At the HSE06-D3//r²SCAN+rVV10 level, 2,3-dimethyl-1,3-butadiene adsorbed on hydroxylated α-Al2O3(0001), with 15.3 bridging OH per nm² (molecularly adsorbed at 0.73 per nm²) (remark: not checked against measurements) shows an adsorption energy (negative if bound) of -0.78 eV. According to vdW-DF2, SiMe3Cl adsorbed on bare Ni(111) (coverage 1.20 per nm², intact) (remark: the same calculation in r2SCAN+rVV10 missed its lab check) has an adsorption energy (negative if bound) of -0.43 eV. At the rev-vdW-DF2 level, SiH2(NHtBu)2 adsorbed on Ru(0001), with a full layer of H in fcc hollows (molecularly adsorbed at 0.63 per nm²) (remark: not checked against measurements; at best metastable, as a reacted form is lower in r2SCAN+rVV10) shows an adsorption energy (negative if bound) of -0.64 eV. According to optB88-vdW//rev-vdW-DF2, the Mo(CO)6 adsorbate on a tetragonal MoSi2(112) slab with Si termination and a pre-existing Si adlayer of 15.7 atoms/nm² (cell cross-section 1.65 nm^2) (remark: the same calculation in rev-vdW-DF2 missed its lab check on clean surfaces; the surface itself rearranges; the layer rearranges into a lower form than its reference; the search may have missed a lower arrangement of the layer; the layer is metastable) has an adsorption energy E_ads (negative = bound) of -1.51 eV. According to r²SCAN+rVV10//rev-vdW-DF2, SiCl4 adsorbed on the Si-precovered (2.6 nm⁻²), Ni/Si-terminated (111) surface of NiSi (cell cross-section 1.16 nm^2) (remark: the same calculation in rev-vdW-DF2 missed its lab check on clean surfaces) has an adsorption energy E_ads (negative = bound) of -0.43 eV and an E_ads − E_ads(clean surface), positive if weaker of 0.01 eV. At the rev-vdW-DF2//r²SCAN+rVV10 level, hexafluoroacetylacetone (enol) adsorbed on Si(111), with one H on each top Si atom (molecularly adsorbed at 0.87 per nm²) (remark: not checked against measurements; at best metastable, as a reacted form is lower in r2SCAN+rVV10) shows an adsorption energy (negative if bound) of -0.35 eV. At the RPBE level, NH2 adsorbed on bare Mo(110) (coverage 0.89 per nm², intact) (remark: the same calculation in r2SCAN+rVV10 missed its lab check) shows an adsorption energy (negative if bound) of -3.24 eV. According to r²SCAN+rVV10//rev-vdW-DF2, ZrI4 adsorbed on Si-terminated ZrSi2(021) (axes c < a < b) (remark: the same calculation in rev-vdW-DF2 missed its lab check; some starts fell apart, so it may be short-lived) has an adsorption energy E_ads (negative = bound) of -2.35 eV and a formation energy, ΔE_form, using solid Zr, HI gas and H2 gas as references of -7.81 eV. At the ωB97M-V//r²SCAN+rVV10 level, SiH2(NHtBu)2 adsorbed on β-Si3N4(0001) with 6.0 F and 6.0 NH per nm² (molecularly adsorbed at 0.67 per nm²) (remark: not checked against measurements) shows an adsorption energy (negative if bound) of -0.79 eV. According to optB88-vdW//rev-vdW-DF2, HN(CH3)2 on the Co/Si-terminated (110) surface of CoSi2 (remark: the same calculation in rev-vdW-DF2 missed its lab check) has an adsorption energy E_ads (negative = bound) of -1.30 eV and a formation energy taking CH4(g), NH3(g) and H2(g) as reference states of 0.57 eV. At the RPBE-D3//r²SCAN+rVV10 level, SiF4/fluorinated m-ZrO2(-111) (18.0 F nm⁻²) (molecularly adsorbed at 0.75 per nm²) (remark: not checked against measurements; the surface is metastable, as it has a lower form) shows an adsorption energy (negative if bound) of -0.14 eV. At the HSE06-D3//r²SCAN+rVV10 level, EtCOOH adsorbed on amorphous SiO2 with 4.1 Si-CH3 per nm² (molecularly adsorbed at 0.69 per nm²) (remark: not checked against measurements; one small patch, and a learned potential made the glass; at best metastable, as a reacted form is lower in r2SCAN+rVV10) shows an adsorption energy (negative if bound) of -0.65 eV. At the optB88-vdW//rev-vdW-DF2 level, TiI4 adsorbed on Si/Ti-terminated Ti5Si3(0001) (remark: the same calculation in rev-vdW-DF2 missed its lab check; its magnetic state may differ from rev-vdW-DF2's; the program warned about an electronic state; some starts fell apart, so it may be short-lived) shows an adsorption energy E_ads (negative = bound) of -3.55 eV and a formation energy, ΔE_form, using solid Ti, HI gas and H2 gas as references of -8.29 eV. According to rev-vdW-DF2, Ti(C5Me5)(OMe)3 adsorbed on bare C54-TiSi2(001) (molecularly adsorbed at 0.64 per nm²) (remark: not checked against measurements; partly dissociated, with a bond stretched by over 18%; the thin slab distorts; the surface is metastable, as it has a lower form) has an adsorption energy (negative if bound) of -3.16 eV. At the ωB97M-V//r²SCAN+rVV10 level, CH3(ads) on Si0.5Ge0.5(100)-(2×1)-H, with two H per dimer, one on each atom (molecularly adsorbed at 0.82 per nm²) (remark: not checked against measurements; one random arrangement of the alloy; at best metastable, as a reacted form is lower in r2SCAN+rVV10; a bond of the surface opens) shows an adsorption energy (negative if bound) of -1.39 eV. At the RPBE level, N2(ads) on clean Rh(111) (molecularly adsorbed at 1.01 per nm²) (remark: the same calculation in r2SCAN+rVV10 missed its lab check) shows an adsorption energy (negative if bound) of -0.25 eV. At the ωB97M-V//r²SCAN+rVV10 level, CH4 adsorbate on 4H-SiC(0001) with a complete Si–H termination layer (molecularly adsorbed at 1.02 per nm²) (remark: not checked against measurements) shows an adsorption energy (negative if bound) of -0.11 eV. At the RPBE-D3//r²SCAN+rVV10 level, AlCl3 adsorbed on chlorinated monoclinic HfO2(-111), with 2.3 terminal Cl and 6.9 bridging Cl per nm² (coverage 0.76 per nm², intact) (remark: not checked against measurements; counts from the monomer, though the vapour can be largely dimers) shows an adsorption energy (negative if bound) of -0.85 eV. At the RPBE//rev-vdW-DF2 level, CH3CHNCH3 on the Al/Rh-terminated (110) surface of RhAl (remark: the same calculation in rev-vdW-DF2 missed its lab check) shows an adsorption energy E_ads (negative = bound) of 0.05 eV and a formation energy taking CH4(g), NH3(g) and H2(g) as reference states of 3.86 eV. According to rev-vdW-DF2, Sr(C5Me5)2 adsorbed on bare Cu(111) (molecularly adsorbed at 0.67 per nm²) (remark: the same calculation in r2SCAN+rVV10 missed its lab check) has an adsorption energy (negative if bound) of -1.19 eV. According to rev-vdW-DF2//r²SCAN+rVV10, CO on free-standing monolayer MoS2 with 1/16 of the top-layer S atoms removed (molecularly adsorbed at 0.72 per nm²) (remark: not checked against measurements; its spin isn't that in which it was relaxed; not fully relaxed) has an adsorption energy (negative if bound) of -1.02 eV. At the r²SCAN+rVV10 level, RuCp2 adsorbed on fluorinated anatase TiO2(101), with 5.2 terminal F and 5.2 bridging F per nm² (coverage 0.86 per nm², intact) (remark: not checked against measurements; the gap nearly closes, so it's sensitive to the cell and method) shows an adsorption energy (negative if bound) of -0.92 eV. According to r²SCAN+rVV10, Hf(NMe2)4 adsorbed on TiN(111), with a full layer of O in the places of the next N (molecularly adsorbed at 0.68 per nm²) (remark: not checked against measurements; an idealized termination; a bond of the surface opens) has an adsorption energy (negative if bound) of -1.96 eV. According to optB88-vdW//rev-vdW-DF2, RhCp(CO)2 adsorbed on Si-terminated MnP-type RhSi(011) (axes b < a < c) (remark: the same calculation in rev-vdW-DF2 missed its lab check; some starts fell apart, so it may be short-lived) has an adsorption energy E_ads (negative = bound) of -2.02 eV and a ΔE_f [Rh(s), CH4(g), H2O(g), H2(g) reference] of 7.96 eV.